DFT results

crystal; space group; method; density [g/cm³]; energy above competing phases [meV/atom]; cohesive energy [eV/atom]; states at Fermi level [per eV per atom]
BaGaSb; Cmcm; DFT (PBE); 5.04; 161; 2.99; 0.44